Computed values

GGA-PBE run on (110)-oriented γ-LiBO2 surface, 4.5 Å thick film finished: surface energy σ = 0.7 J m-2
PBE+D3(BJ) run on monoclinic Hf1 S4 Ti1 (C2/c), ultrathin sheet, 2-layer stack finished: directional harmonic mean hole mass ⟨1/mh*⟩⁻¹ = 0.199 m0